Within r2SCAN, a free-standing 0.27 nm thick (110) film of Ir (Fm-3m) (2 atomic layers, 300 K, current along [001]) (remark: not checked against measurements) is found to have a width-normalized ballistic conductance at ΔEF = -0.2 eV of 4.21 G₀/nm, a width-normalized ballistic conductance at ΔEF = -0.1 eV of 4.32 G₀/nm, a width-normalized ballistic conductance at ΔEF = +0.1 eV of 5.00 G₀/nm and a width-normalized ballistic conductance at ΔEF = +0.2 eV of 5.36 G₀/nm.